## a-InGaZnO4 at a low density of 5.24 g/cm³, O atom (bonded to 1 In and 2 Ga; 2.87 Å from the defect) at an O vacancy holding two H (charge +2; as one H on metal and a hydroxyl; the missing O was bonded to 2 Ga and 1 Zn; nearest metals Ga at 1.9 Å, Ga at 1.9 Å, Zn at 2.6 Å, In at 3.6 Å and Ga at 3.8 Å)
r²SCAN results
remark: such values missed their lab check; a learned potential made the glass; the sign means little, as η is near 1
quadrupole coupling C_Q of ¹⁷O: -3.97 MHz
field-gradient asymmetry η: 0.93

## Mo(NtBu)2(NMe2)2 adsorbed on hydroxylated monoclinic HfO2(-111), with 2.3 terminal OH and 2.3 bridging OH per nm², coverage 0.57 per nm², intact
r2SCAN+rVV10 results
deformation energy of the surface: 1.27 eV
deformation energy of the adsorbate: 1.97 eV
interaction energy of the deformed adsorbate and surface: -5.35 eV
nonlocal dispersion term of the adsorption energy: -1.25 eV

## reaction Ru(CH3C(CH)CHC(CH2)CH3)(EtCp)* → Ru(EtCp)* + CH3C(CH)CHC(CH2)CH3* on Ru(10-15)
harmonic transition-state theory on RPBE//rev-vdW-DF2 results
remark: no saddle, as the path falls straight to the products
log10 of the forward rate constant in s⁻¹ (200 °C): -2.4
log10 of the forward rate constant in s⁻¹ (300 °C): 0.2
log10 of the forward rate constant in s⁻¹ (400 °C): 2.1
log10 of the backward rate constant in s⁻¹ (300 °C, per site at unit coverages): -3.0

## amorphous In-Ga-Zn oxide (In:Ga:Zn = 2:3:1), Ga atom (neighbours O at 1.83, 1.83, 1.88 and 1.89 Å; nearest metal Zn at 2.79 Å; 4.19 Å from the defect) at an O vacancy (charge +1; the missing O was bonded to 2 In and 1 Ga; nearest metals Ga at 1.6 Å, In at 2.5 Å, In at 2.6 Å, Zn at 2.9 Å and Ga at 2.9 Å)
r²SCAN results
remark: a learned potential made the glass; this form is never the stable one in HSE06
net s spin on the atom (in its PAW sphere): 0.006 electrons
net p spin on the atom (in its PAW sphere): 0.006 electrons
net d spin on the atom (in its PAW sphere): 0.001 electrons

## SiMe2(NMe2)2 adsorbed on amorphous Si2N2O with 1.7 NH2, 3.4 OH and 3.4 NH per nm², molecular adsorption, coverage 0.85 nm⁻²
r2SCAN+rVV10 results
remark: one small patch, and a learned potential made the glass; the surface is metastable, as it has a lower form
deformation energy of the surface: 0.15 eV
deformation energy of the adsorbate: 0.08 eV
interaction energy of the deformed adsorbate and surface: -1.12 eV
nonlocal dispersion term of the adsorption energy: -0.51 eV

## rhodium silicide (RhSi) (space group Pnma), free-standing (001) slab, 0.64 nm thick,, 8-atomic-layer slab, both surfaces Si-terminated, unrelaxed spacing of 0.93 Å to the subsurface Rh layer, T = 300 K, transport along [010]
RPBE on rescaled r2SCAN geometries results
remark: not checked against measurements
ballistic conductance per width (Fermi level shifted by -0.2 eV): 6.17 G₀/nm
ballistic conductance per width (Fermi level shifted by -0.1 eV): 5.31 G₀/nm
ballistic conductance per width (Fermi level shifted by +0.1 eV): 4.32 G₀/nm
ballistic conductance per width (Fermi level shifted by +0.2 eV): 5.86 G₀/nm

## silicon (Si), Tc(i) defect, charge 0, spin 1/2, about D2d symmetry, nucleus: Si with 4 Si at 2.35 to 2.39 Å and 1 Tc at 2.74 Å, 2.74 Å from the atom with the most spin, mean of 4 alike
PBEsol on HSE06 geometries results
remark: not a gapped ground state in this method; sensitive to the k-mesh
net spin on the atom (in its Voronoi cell): 0.011 electrons

## ZrO2 with an amorphous structure, reaction Zr-O + NH3 → Zr-NH2 + H-O of one molecule with one Zr-O bond, attack on Zr bonded to 7 O, cleaving one typical 2.05 Å bond to O that links 3 Zr, at 98° and 140° to that bond
transition-state theory on r2SCAN+rVV10 results
remark: not checked against measurements; a learned potential made the glass; other bonds change too; may be several orders of magnitude too high; the search is unsure in glasses with a metal; the attacked bond doesn't fully break; includes a lasting rearrangement of the glass; no tunnelling or back reaction
log10 of the rate per bond in s⁻¹ (in equilibrium with the gas at 1 bar, 25 °C): -36.4

## gaseous CF3SH⁺, doublet, cation of: trifluoromethanethiol
ωB97X-D3(BJ) results
Hirshfeld charge on each F atom: 0.00 e
Hirshfeld charge on the C atom: 0.28 e
Hirshfeld charge on the SH group: 0.72 e
Hirshfeld spin population on each F atom: 0.00
Hirshfeld spin population on the C atom: 0.02
Hirshfeld spin population on the SH group: 0.95

## gallium arsenide (GaAs), Ta(Ga) defect, neutral charge state, spin moment 2 μ_B, defect density 1×10²⁰ cm⁻³
HSE06 (partly with r2SCAN force constants) + T-matrix and Boltzmann transport results
remark: the same calculation in r2SCAN missed its lab check; leaves out scattering by the defect's spin or reorientation; from a small supercell, whose images affect the defect strongly
mean phonon-defect scattering rate from the mass change alone (0.5 THz): 0.029 ns⁻¹
mean phonon-defect scattering rate from the mass change alone (1 THz): 0.74 ns⁻¹
mean phonon-defect scattering rate from the mass change alone (1.5 THz): 12 ns⁻¹
mean phonon-defect scattering rate from the mass change alone (2 THz): 65 ns⁻¹
mean phonon-defect scattering rate from the mass change alone (3 THz): 23 ns⁻¹
mean phonon-defect scattering rate from the mass change alone (4 THz): 6.7 ns⁻¹

## the fcc Cu(111) / Hf-terminated CuAl2-type Hf2Si(110) junction, listed from the bottom up, matched at 13:3 surface cells, strained by up to 0.9%, each crystal's close-packed rows turned from the last one's by 11°
PBEsol + spin-orbit coupling + Landauer transport results
remark: the same calculation in r2SCAN missed its lab check on sharp joins of pure metals; an idealized interface
specific resistance: 3.66 fΩ m²
mean electron reflection probability (incident from the lower Cu): 84.5 %
mean electron reflection probability (incident from the upper Hf2Si): 42.5 %
Landauer conductance per area: 0.1732 ×10¹⁵ S/m²

## α-cristobalite SiO2(101) with 4.9 Si-H per nm², surface Si atom (bonded to H and 3 O; level with the surface's top heavy atom; one of 4 alike)
r2SCAN+rVV10 results
bond length Si-H: 1.47 Å
bond length Si-O: 1.62 Å